Calculated properties

* one extra water molecule, undissociated or as two hydroxyl groups, in amorphous In-Zn oxide with In:Zn = 1:3: r²SCAN (remark: a learned potential made the glass; not checked against measurements, and a related check on crystals missed; the sites that gave a value needn't be typical) standard deviation over sites beside voids of the energy as two hydroxyls minus that as the intact molecule 0.13 eV
* one added water molecule (whole or as two hydroxyls) in amorphous Ga-Zn oxide (Ga:Zn = 5:1): HSE06 (relaxed in HSE06) (remark: a learned potential made the glass; not checked against measurements, and a related check on crystals missed) standard deviation over sites beside voids of the energy as two hydroxyls minus that as the intact molecule 0.25 eV